First-principles data

ordered In₀.₅Ga₀.₅Se, 2D sheet / LDA (remark: doubtful) / ionization potential (IP): 6.2 eV
GeSSe, 2D sheet, fixed SnSSe cell / rev-vdW-DF2 (remark: doubtful) / ionization potential (IP): 7.0 eV
Sb₂Te₃, 2D sheet / PBE+D3(BJ) / ionization potential (IP): 4.9 eV
SnGeSb4Te8, sheet / GGA-PBE / ionization potential (IP): 4.8 eV
BiSbSe₃, 2D sheet / HSE06@PBE / ionization potential (IP): 5.8 eV
GeS, 2D sheet / r²SCAN / ionization potential (IP): 5.4 eV
As₂Se₃, 2D sheet / GGA-PBEsol / ionization potential (IP): 5.1 eV
ordered Ti₀.₅Hf₀.₅SSe, 2D sheet / GGA-PBE (remark: doubtful) / ionization potential (IP): 6.2 eV
ScGe2SbS5, sheet / HSE06 (remark: doubtful) / ionization potential (IP): 6.6 eV
BiSbTe₃, 2D sheet / HSE06@PBE / ionization potential (IP): 5.4 eV
WMoS2Se2, sheet, +1.6% uniaxial strain along a shortest lattice vector / r²SCAN / ionization potential (IP): 5.7 eV
SnZnSSe, 2D sheet, in-plane uniaxial ε = +2%, ⊥ shortest lattice translation / PW91 (remark: doubtful) / ionization potential (IP): 5.0 eV
WSeTe, 2D sheet, in-plane ε_xx = ε_yy = +2.4% / PBEsol+SOC / ionization potential (IP): 4.7 eV
HfS₂, 2D sheet, fixed HfSe₂ cell / HSE06 / ionization potential (IP): 7.2 eV
Sn₂ZnO₃, 2D sheet / r²SCAN (remark: doubtful: it relaxed to a cell whose proportions differ from the given one's by over 8%) / ionization potential (IP): 5.5 eV
ZrSe₂, 2D sheet / r²SCAN / ionization potential (IP): 6.0 eV
InSb₃Se₃Te₃, 2D sheet / GGA-PBEsol (remark: doubtful) / ionization potential (IP): 5.3 eV
AlB₃N₂P₂, 2D sheet, in-plane ε_xx = ε_yy = -3% / GGA-PBE (remark: doubtful) / ionization potential (IP): 4.8 eV
GaTe, sheet, on the lattice of GaSe / PBE0@PBE / ionization potential (IP): 5.1 eV
ordered In₀.₅Ga₀.₅S₀.₅Se₀.₅, 2D sheet, in-plane ε_xx = ε_yy = +3% / PBE+D3(BJ) (remark: doubtful) / ionization potential (IP): 6.1 eV
ZnCl₂, 2D sheet / GGA-PBE / ionization potential (IP): 7.9 eV
HfSnS₂Se₂, 2D sheet / r²SCAN (remark: doubtful) / ionization potential (IP): 6.4 eV
ordered W₀.₅Mo₀.₅Se₂, 2D sheet, in-plane ε_xx = ε_yy = -1.2% / GGA-PBEsol / ionization potential (IP): 5.2 eV
Zr₂SnPtSe₈, 2D sheet, uniaxial ε = -0.8% along the shortest lattice translation / GGA-PBE / ionization potential (IP): 5.3 eV
WSe₂, 2D sheet, in-plane ε_xx = ε_yy = -0.5% / r²SCAN / ionization potential (IP): 5.3 eV
GeSe, 2D sheet, uniaxial ε = +1.5% along the shortest lattice translation / HSE06@PBE / ionization potential (IP): 4.5 eV
BiSbSeTe2, sheet, +1% biaxial strain in its plane / WC / ionization potential (IP): 4.5 eV
SnBiScSe4, sheet / LDA (remark: doubtful) / ionization potential (IP): 6.1 eV
CdMnCl₄, 2D sheet / PBEsol+U / ionization potential (IP): 7.4 eV
SiV₂MoO₁₀, 2D sheet, uniaxial strain of +3% in the sheet plane, transverse to the shortest primitive vector, no Poisson relaxation / GGA-PBEsol / ionization potential (IP): 8.2 eV
Bi₂Te₃, 2D sheet / GGA-PBE / ionization potential (IP): 5.2 eV
MnNiCl₄, 2D sheet / GGA-PBEsol / ionization potential (IP): 6.0 eV